We ran PET-OMat-S (machine-learned potential) on Nb$_{3}$V$_{3}$Fe$_{2}$ (Fmmm, orthorhombic) (Fmmm chemical order, 50% hetero-pairs) and found that its total energy with respect to the Fmmm configuration with 75% unlike-atom pairs is -16.18 meV atom⁻¹.